At the PBEsol level, a sheet of MoSeTe (remark: doubtful) shows a CBM depth below vacuum of 3.4 eV.